At the PBEsol on r²SCAN+rVV10 geometries level, a Pbcn ZrO2 (101) slab in vacuum (3 cation layers) (indexed on a 5.0 × 5.6 × 5.2 Å cell, bare) (remark: not checked against measurements; the Pbcn crystal isn't quite a minimum; the film left that phase as it relaxed, and what it became depends on the search) shows a surface excess energy per unit area relative to the parent crystal, averaged over both sides of 1.140 J/m^2, an excess energy over the monoclinic bulk crystal (space group P21/c) of 1121.1 meV per cation and an absolute vacuum-level difference between the two surfaces of 0.03 eV. According to r²SCAN on r²SCAN+rVV10 geometries, a free-standing (111) slab of monoclinic (P21/c) Hf0.5Zr0.5O2 with 2 cation layers (Hf and Zr in alternate planes, in-plane lattice relaxed, with areas as cut, bare) (remark: not checked against measurements; the film left that phase as it relaxed, and what it became depends on the search) has a surface excess energy per unit area relative to the parent crystal, averaged over both sides of 0.952 J/m^2, an excess energy over the monoclinic bulk crystal (space group P21/c) of 727.4 meV per cation and an absolute vacuum-level difference between the two surfaces of 0.00 eV. At the LDA on r²SCAN+rVV10 geometries level, a free-standing (011) film of 5 cation layers cut from polar orthorhombic (Pmn21) HfO2 (indexed on a 3.4 × 5.1 × 3.8 Å cell, with 2 H2O taken up on each face per 43 Å² cell, faces named by its polarization as cut) (remark: not checked against measurements; the film left that phase as it relaxed, and what it became depends on the search) shows a slab energy in excess of the bulk crystal and free H2O at 0 K, divided by the total area of both surfaces of -0.156 J/m^2 and a relative energy (references: bulk monoclinic P21/c and free H2O, 0 K) of 58.7 meV per cation.